Computed values

[PET-OMAD-S (machine-learned potential)] NiAs-type IrSn in P63/mmc, -1.5% biaxial strain in the (11-20) plane: ΔE vs. the undeformed cell = 4.775 meV atom⁻¹, average in-plane normal stress (+ tensile, − compressive) = -2.809 GPa
[DFT (r2SCAN)] Pb3STeSe in C2/m, +2.4% biaxial strain in the (100) plane: ΔE vs. the undeformed cell = 6.526 meV atom⁻¹, average in-plane normal stress (+ tensile, − compressive) = 1.373 GPa
[CHGNet 0.3.0 (machine-learned potential)] InCsI3 in R-3, +1.5% biaxial strain in the (0001) plane, other dimensions held: ΔE vs. the undeformed cell = 1.397 meV atom⁻¹, average in-plane normal stress (+ tensile, − compressive) = 0.273 GPa
[rigid-ion Morse (force field)] ordered Mg0.125Zn0.875O in Cm, +1.6% biaxial strain in the (100) plane: ΔE vs. the undeformed cell = 3.441 meV atom⁻¹, average in-plane normal stress (+ tensile, − compressive) = 2.938 GPa
[MACE-MPA-0 (machine-learned potential)] In9Ir2Sr in P6/mmm, +2.4% biaxial strain in the (11-20) plane, other dimensions held: ΔE vs. the undeformed cell = 9.322 meV atom⁻¹, average in-plane normal stress (+ tensile, − compressive) = 2.335 GPa
[EAM (force field)] NiPtCo6 in C2/m, -1.2% uniaxial strain along [100]: ΔE vs. the undeformed cell = 0.615 meV atom⁻¹, uniaxial stress (tension positive) = -1.422 GPa
[MEAM (force field)] Cu4Pd in P4_2/m, +2.4% biaxial strain in the (001) plane: ΔE vs. the undeformed cell = 4.815 meV atom⁻¹, average in-plane normal stress (+ tensile, − compressive) = 2.546 GPa
[SevenNet-0 (machine-learned potential)] ordered MgZr0.5Ti0.5O3 in R3, +2% biaxial strain in the (11-20) plane: ΔE vs. the undeformed cell = 7.053 meV atom⁻¹, average in-plane normal stress (+ tensile, − compressive) = 4.888 GPa
[DFT-PBEsol] YbKBr3 in Pm-3m, +1.5% biaxial strain in the (111) plane, other dimensions held (remark: 4f levels left out): ΔE vs. the undeformed cell = 2.380 meV atom⁻¹, average in-plane normal stress (+ tensile, − compressive) = 0.769 GPa
[DFT-PBEsol] PtCdLa2O6 in R-3, -2.4% uniaxial strain along [1-100]: ΔE vs. the undeformed cell = 1.658 meV atom⁻¹, uniaxial stress (tension positive) = -0.401 GPa
[DFT-PBEsol] Zr4N3 in R3m, +1.6% biaxial strain in the (0001) plane, other dimensions held: ΔE vs. the undeformed cell = 9.899 meV atom⁻¹, average in-plane normal stress (+ tensile, − compressive) = 7.139 GPa
[r2SCAN+D3(BJ)] C12H8O4S4 in C222_1, +2.4% biaxial strain in the (001) plane: ΔE vs. the undeformed cell = 1.831 meV atom⁻¹, average in-plane normal stress (+ tensile, − compressive) = 0.976 GPa
[r2SCAN+D3(BJ)] PdTeI2 in P2_1/m, +0.75% shear strain between [100] and [010]: ΔE vs. the undeformed cell = 0.084 meV atom⁻¹, τ_shear = 0.121 GPa
[DFT (LDA)] In7GaSb8 in P-4m2, +1.6% uniaxial strain along [110], other dimensions held: ΔE vs. the undeformed cell = 1.701 meV atom⁻¹, uniaxial stress (tension positive) = 1.044 GPa
[DFT (r2SCAN)] ordered Hg0.5Zn0.5Se0.125S0.125Te0.75 in P1, +2.4% biaxial strain in the (001) plane: ΔE vs. the undeformed cell = 8.286 meV atom⁻¹, average in-plane normal stress (+ tensile, − compressive) = 1.849 GPa
[r2SCAN+D3(BJ)] C2H6N10O2 in P-1, +2% biaxial strain in the (001) plane: ΔE vs. the undeformed cell = 1.222 meV atom⁻¹, average in-plane normal stress (+ tensile, − compressive) = 1.039 GPa